Q: What does DFT-r2SCAN give for Pt on the Au site in Ca4AuGa3 (space group Pmm2) (1 in 4)?
A: The substitutional energy is -0.59 eV.